Simulation summary

| crystal | symmetry | method | result | lab value |
|---|---|---|---|---|
| Si(NH3)H4 | R3m | r2SCAN+D4 | density 0.87 g/cm³ | - |
| galena (PbS) | Fm-3m | GGA-PBE | density 7.33 g/cm³; energy above competing phases -325 meV/atom; cohesive energy 3.55 eV/atom | density 7500 kg/m³, or 7.5 g/cm³ (cubic, 299 K), cohesive energy 574.2 kJ/mol (standard enthalpy of atomisation at 298 K) |
| HoO(OH) | R3m | r2SCAN+rVV10 | density 6.62 g/cm³; energy above competing phases 106 meV/atom | - |
| SrRh4As3 | P4/mmm | r²SCAN | density 8.28 g/cm³; energy above competing phases -5 meV/atom; cohesive energy 4.78 eV/atom; states at Fermi level 0.36 per eV per atom | - |
| BaCo4S4 | Cmmm | r²SCAN | density 4.60 g/cm³; energy above competing phases 56 meV/atom; cohesive energy 4.46 eV/atom; states at Fermi level 0.41 per eV per atom | - |
| Ac2MgTiO6 | R-3 | r²SCAN | density 8.14 g/cm³; energy above competing phases -58 meV/atom; cohesive energy 6.61 eV/atom | - |
| K2PdCl4 | I4/mmm | r2SCAN+rVV10 | density 2.76 g/cm³; energy above competing phases 6 meV/atom; cohesive energy 3.30 eV/atom | K2PdCl4 (P4/mmm): density 2.67 g/cm³ (flotation) |
| La3N2Br3 | Cmcm | GGA-PBE | density 5.37 g/cm³; energy above competing phases -46 meV/atom; cohesive energy 5.26 eV/atom | - |